a Mo vacancy near the interface of amorphous HfO2 on monolayer MoS2, 3.1 Å into the monolayer MoS2 from interface 2, at a site bonded to 6 S by r2SCAN+rVV10 (remark: one site in one model; not converged with the cell's size; a broken-symmetry spin state; the same calculation in HSE06 missed its lab check) -> transition level above valence band of monolayer MoS2 (+4/+3) 0.10 eV, transition level above valence band of monolayer MoS2 (+3/+2) 0.32 eV